1. CV2 (P-3m1), -2% biaxial strain in the (11-20) plane: LDA density of states within about 0.2 eV of the Fermi level 0.579 states/eV per atom, mean Fermi velocity 2.192 10⁵ m/s, energy relative to the unstrained cell 14.16 meV/atom, mean in-plane stress, positive in tension -11.21 GPa
2. TiWS<sub>4</sub> (P-6m2, no. 187): LDA density of states within about 0.2 eV of the Fermi level 0.262 states/eV per atom
3. NaAuF4 (P4/mmm): LDA density of states within about 0.2 eV of the Fermi level 0.159 states/eV per atom
4. BiZn<sub>2</sub>CdSb (P-3m1, no. 164): HSE06 density of states within about 0.2 eV of the Fermi level 0.227 states/eV per atom
5. AgHoO2 (R-3m): LDA (remark: not the ground state) density of states within about 0.2 eV of the Fermi level 3.166 states/eV per atom, mean Fermi velocity 0.244 10⁵ m/s, spin polarisation near the Fermi level -99.84 %, largest spin moment on one atom 3.803 μB
6. 2H-TaS<sub>2</sub>, +0.5% equibiaxial strain in (0001): optB88-vdW density of states within about 0.2 eV of the Fermi level 0.830 states/eV per atom, energy relative to the unstrained cell 0.915 meV/atom, mean in-plane stress, positive in tension 1.321 GPa
7. Pd<sub>2</sub>ZrSb (P6<sub>3</sub>/mmc, no. 194), keeping the ZrNi<sub>2</sub>Sb lattice: r2SCAN+rVV10 density of states within about 0.2 eV of the Fermi level 0.492 states/eV per atom
8. Mo<sub>3</sub>Cr<sub>2</sub>Nb<sub>3</sub> (Immm, no. 71): r2SCAN+rVV10 density of states within about 0.2 eV of the Fermi level 0.537 states/eV per atom
9. Pt<sub>7</sub>Ti (I4/mmm, no. 139), +0.5% equibiaxial strain in (001): r²SCAN density of states within about 0.2 eV of the Fermi level 0.881 states/eV per atom, energy relative to the unstrained cell 0.656 meV/atom, mean in-plane stress, positive in tension 1.544 GPa
10. purple plague (Al<sub>2</sub>Au), -2% equibiaxial strain in (111): BEEF-vdW density of states within about 0.2 eV of the Fermi level 0.301 states/eV per atom, mean Fermi velocity 10.63 10⁵ m/s, energy relative to the unstrained cell 6.607 meV/atom, mean in-plane stress, positive in tension -3.196 GPa
11. TaTi<sub>2</sub>MgO<sub>6</sub> (R3, no. 146), +0.8% equibiaxial strain in (0001): PBEsol (remark: doubtful: the average over energy may be far from the value at the Fermi level itself, and can even change the other way) density of states within about 0.2 eV of the Fermi level 0.445 states/eV per atom
12. GaTaZrC (P-3m1, no. 164): WC density of states within about 0.2 eV of the Fermi level 0.295 states/eV per atom